Formula	Symmetry	Method	Ratio of bulk to shear moduli (K/G)	vl [km s⁻¹]	Transverse speed of sound [km s⁻¹]	Average elastic wave velocity vm [km s⁻¹]	θ_Debye [K]	Minimum lattice contribution to the thermal conductivity [W/m·K]
PtNiCa2O6	C2/m	r2SCAN+U	3.83	5.51	2.43	2.74	362	1.1